PBE run on Ta2NbSi6 (space group C222), (001) surface, 13.2 Å film finished: surface energy = 2.39 J/m2